First-principles data

1. PtSnTi<sub>2</sub>S<sub>8</sub> in P2/m, #10, +0.5% biaxial strain in the (001) plane: HSE06+D3(BJ) calculated bandgap energy 0.49 eV
2. In3Ga4Sb3As4 in R3m: PET-OMat-S (machine-learned potential) bulk modulus 46 GPa